Calculated properties

Task: estimate the r2SCAN result for monoclinic KAgV2O6 (potassium silver vanadium oxide) [C2/c].
Answer: ρ 3.81 g cm⁻³, E_hull (compound itself excluded from the hull) -9 meV/atom and cohesive energy per atom 5.21 eV per atom

Task: estimate the r2SCAN result for monoclinic Hf5As4 (hafnium arsenide) [C2/m].
Answer: ρ 10.84 g cm⁻³, cohesive energy per atom 5.66 eV per atom and DOS(EF) 0.397 per eV per atom

Q: What does r2SCAN+rVV10 give for orthorhombic BeGaAsTe [Pmm2]?
A: The ρ is 5.19 g cm⁻³ and the cohesive energy per atom is 3.51 eV per atom.

Task: estimate the r2SCAN+rVV10 result for orthorhombic Cs2K2Sr2Ti3Ta2O14F2 [Fmm2].
Answer: ρ 5.79 g cm⁻³ and cohesive energy per atom 6.18 eV per atom

Q: What does r2SCAN+rVV10 give for tetragonal InS (indium sulfide) [I4/mmm]?
A: The ρ is 5.54 g cm⁻³, the E_hull (compound itself excluded from the hull) is 24 meV/atom and the cohesive energy per atom is 3.53 eV per atom.
Experiment gives InS (orthorhombic, Pnnm) a density of 5.2 g/cm³ (298 K).

Q: What does r2SCAN give for orthorhombic Ti2SnSb3 (titanium tin antimonide) [Fmm2]?
A: The ρ is 7.39 g cm⁻³, the E_hull (compound itself excluded from the hull) is 34 meV/atom, the cohesive energy per atom is 3.74 eV per atom and the DOS(EF) is 0.58 per eV per atom.

Q: What does r2SCAN+rVV10 give for Mg2SeS [P-6m2]?
A: The ρ is 3.50 g cm⁻³, the E_hull (compound itself excluded from the hull) is 38 meV/atom and the cohesive energy per atom is 3.90 eV per atom.

Task: estimate the r2SCANh result for monoclinic CsRb11(OCN)12 [C2].
Answer: ρ 2.97 g cm⁻³ and E_hull (compound itself excluded from the hull) 38 meV/atom

Task: estimate the r2SCANh result for Ta7V7MoPoO40 [Cm].
Answer: ρ 4.69 g cm⁻³ and E_hull (compound itself excluded from the hull) 25 meV/atom

Task: estimate the r2SCAN result for monoclinic CsRbSc4Hf4N10 [P2/m].
Answer: ρ 7.74 g cm⁻³, E_hull (compound itself excluded from the hull) 15 meV/atom and cohesive energy per atom 6.32 eV per atom

Q: What does r2SCAN+U give for triclinic CuMg8Mn7O24 (copper magnesium manganese oxide) [P-1]?
A: The ρ is 4.40 g cm⁻³ and the E_hull (compound itself excluded from the hull) is 27 meV/atom.

Q: What does r2SCAN give for trigonal Hf4Zr2Sn3N4 (hafnium zirconium tin nitride) [P3m1]?
A: The ρ is 10.50 g cm⁻³, the E_hull (compound itself excluded from the hull) is 102 meV/atom and the DOS(EF) is 0.31 per eV per atom.

Q: What does r2SCAN+rVV10 give for tetragonal BaHgS2 (barium mercury sulfide) [I4/mcm]?
A: The ρ is 5.92 g cm⁻³, the E_hull (compound itself excluded from the hull) is 26 meV/atom and the cohesive energy per atom is 3.66 eV per atom.
In the lab, BaHgS2 (Pmc21) shows a density of 5.92 g/cm³ (measured density).

Q: What does r2SCAN+rVV10 give for monoclinic YSc2Ge6SbTe12 [C2/m]?
A: The ρ is 5.75 g cm⁻³, the E_hull (compound itself excluded from the hull) is 46 meV/atom and the cohesive energy per atom is 3.71 eV per atom.

Q: What does r2SCAN+rVV10 give for tetragonal Sr4PdO5 (strontium palladium oxide) [I4/m]?
A: The ρ is 5.68 g cm⁻³, the E_hull (compound itself excluded from the hull) is 173 meV/atom and the cohesive energy per atom is 5.09 eV per atom.

Task: estimate the r2SCAN+rVV10 result for orthorhombic Ag2PdCl4 (silver palladium chloride) [Cmce].
Answer: ρ 4.82 g cm⁻³, E_hull (compound itself excluded from the hull) 14 meV/atom and cohesive energy per atom 2.97 eV per atom

Task: estimate the r2SCAN result for RbGd2H2S2 [R-3m].
Answer: ρ 5.25 g cm⁻³, E_hull (compound itself excluded from the hull) 35 meV/atom, cohesive energy per atom 4.26 eV per atom and DOS(EF) 0.29 per eV per atom

Q: What does r2SCAN give for rhombohedral intermetallic MgPt [R-3m]?
A: The ρ is 11.35 g cm⁻³, the E_hull (compound itself excluded from the hull) is 315 meV/atom, the cohesive energy per atom is 4.29 eV per atom and the DOS(EF) is 0.41 per eV per atom.

Task: estimate the r2SCAN result for trigonal Hg2Ta2O7 (mercury tantalum oxide) [P3_121].
Answer: ρ 10.07 g cm⁻³, E_hull (compound itself excluded from the hull) 40 meV/atom and cohesive energy per atom 5.45 eV per atom

Q: What does rev-vdW-DF2 give for monoclinic BiSn5Se6 (bismuth tin selenide) [P2_1/m]?
A: The ρ is 6.50 g cm⁻³, the E_hull (compound itself excluded from the hull) is 39 meV/atom and the DOS(EF) is 0.25 per eV per atom.

Q: What does r2SCAN+rVV10 give for trigonal RbSn2As2 (rubidium tin arsenide) [P-3m1]?
A: The ρ is 5.18 g cm⁻³, the E_hull (compound itself excluded from the hull) is 49 meV/atom, the cohesive energy per atom is 3.11 eV per atom and the DOS(EF) is 0.28 per eV per atom.

Q: What does r2SCAN give for Fe3Co3B2Te [P42/mcm]?
A: The ρ is 7.71 g cm⁻³, the E_hull (compound itself excluded from the hull) is 135 meV/atom, the cohesive energy per atom is 4.86 eV per atom and the DOS(EF) is 0.51 per eV per atom.

Task: estimate the r2SCAN result for monoclinic Rb2CuZn2Ga2AlS8 [Cc].
Answer: ρ 3.60 g cm⁻³, E_hull (compound itself excluded from the hull) 1 meV/atom and cohesive energy per atom 3.69 eV per atom

Q: What does rev-vdW-DF2 give for Nb2O5 [Pbam]?
A: The ρ is 5.08 g cm⁻³ and the E_hull (compound itself excluded from the hull) is 39 meV/atom.
In the lab, Nb2O5 (phase not stated) shows a density of 4.55 g/cm³.

Task: estimate the r2SCAN result for orthorhombic Ti5B2O3 [Cmmm].
Answer: ρ 5.11 g cm⁻³, E_hull (compound itself excluded from the hull) 100 meV/atom, cohesive energy per atom 6.38 eV per atom and DOS(EF) 0.51 per eV per atom

Q: What does r2SCAN give for monoclinic LaTa3O9 (lanthanum tantalum oxide) [P2_1/m]?
A: The ρ is 8.01 g cm⁻³, the E_hull (compound itself excluded from the hull) is -8 meV/atom and the cohesive energy per atom is 7.42 eV per atom.

Q: What does r2SCAN give for orthorhombic intermetallic CoNi2 [Immm]?
A: The ρ is 9.24 g cm⁻³, the E_hull (compound itself excluded from the hull) is 6 meV/atom, the cohesive energy per atom is 4.69 eV per atom and the DOS(EF) is 0.75 per eV per atom.

Task: estimate the r2SCAN result for Bi3Ge3O11 [Pn-3].
Answer: ρ 8.89 g cm⁻³, E_hull (compound itself excluded from the hull) 56 meV/atom, cohesive energy per atom 4.45 eV per atom and DOS(EF) 0.25 per eV per atom

Q: What does r2SCAN give for tetragonal TiAl2Ge (titanium aluminum germanide) [I4/mmm]?
A: The ρ is 4.67 g cm⁻³, the E_hull (compound itself excluded from the hull) is 86 meV/atom, the cohesive energy per atom is 4.26 eV per atom and the DOS(EF) is 0.49 per eV per atom.

Task: estimate the r2SCAN result for hexagonal Ba3SnIr2O9 (barium tin iridium oxide) [P6_3/mmc].
Answer: ρ 8.49 g cm⁻³ and cohesive energy per atom 5.29 eV per atom

Q: What does r2SCAN+rVV10 give for monoclinic K2MgP2S6 [P2_1/c]?
A: The ρ is 2.15 g cm⁻³, the E_hull (compound itself excluded from the hull) is 13 meV/atom and the cohesive energy per atom is 3.68 eV per atom.

Task: estimate the r2SCAN+rVV10 result for Ga4Si9P10Te3 [Pm-3].
Answer: ρ 4.05 g cm⁻³, E_hull (compound itself excluded from the hull) 71 meV/atom and cohesive energy per atom 3.97 eV per atom